According to r2SCAN+rVV10, a surface O atom (bonded to Ga and In; 2.8 Å below the adsorbate-free surface's top heavy atom) beside the adsorbed product of the step O-H* + O-AlMe(OiPr)* → (O)2Al(OiPr)* + CH4 (earlier: AlMe2(OiPr) monomer binds at O-H and loses Me as CH4) on amorphous InGaZnO4 with 6.9 OH groups/nm² (adsorbate coverage of 0.86 per nm²) (remark: one small patch, and a learned potential made the glass; the surface is metastable, as it has a lower form; the product may have lower forms) has a bond length O-Ga of 1.83 Å and a bond length O-In of 2.02 Å.